{"formula": "Cu on Pt's site in free-standing monolayer 1T-PtSe2", "xc": "r2SCAN+rVV10", "remark": "a lower bound, as the guest's own compounds aren't counted; not checked against measurements", "formation energy of the neutral defect under Pt-rich conditions, with μ_Cu referenced to fcc Cu [eV]": 1.89, "formation energy of the neutral defect under Se-rich conditions, with μ_Cu referenced to fcc Cu [eV]": 0.83}
{"formula": "zinc atom replacing tin in a free-standing 1T-SnSe2 monolayer", "xc": "DFT-HSE06", "remark": "not checked against measurements", "formation energy when neutral (from hcp Zn and α-Sn) [eV]": 0.96}
{"formula": "an adatom of H on free-standing monolayer PdS2 (pentagonal)", "xc": "r2SCAN+rVV10", "remark": "not checked against measurements", "neutral defect formation energy referenced to H2 gas [eV]": 0.93}
{"formula": "C on B's site beside C on N's site in free-standing monolayer h-BN", "xc": "rev-vdW-DF2", "remark": "not checked against measurements", "formation energy when neutral (from graphite, α-B and N2 gas) [eV]": 4.68}
{"formula": "chlorine atom replacing sulfur in a free-standing 2H-MoS2 monolayer", "xc": "rev-vdW-DF2", "remark": "a lower bound, as the guest's own compounds aren't counted; not checked against measurements", "defect formation energy in the neutral charge state, Mo-rich limit, Cl2 gas as the Cl reservoir [eV]": -0.20, "defect formation energy in the neutral charge state, S-rich limit, Cl2 gas as the Cl reservoir [eV]": 1.14}
{"formula": "Te on S's site in free-standing monolayer 1T-HfS2", "xc": "rev-vdW-DF2", "remark": "a lower bound, as the guest's own compounds aren't counted; not checked against measurements", "E_f(q = 0), Hf-rich, μ_Te = μ(solid Te) [eV]": -1.07, "E_f(q = 0), S-rich, μ_Te = μ(solid Te) [eV]": 1.29}
{"formula": "sodium atom replacing tin in a free-standing 1T-SnS2 monolayer", "xc": "rev-vdW-DF2", "remark": "the same atoms are lower as another defect; not checked against measurements", "formation energy of the neutral defect with respect to body-centered cubic sodium and α-tin [eV]": 1.82}
{"formula": "substitutional defect Re_Ti in an unsupported TiS3 sheet one monolayer thick", "xc": "rev-vdW-DF2", "remark": "depends on the cell's size; not checked against measurements", "formation energy when neutral (from hcp Re and hcp Ti) [eV]": 3.55}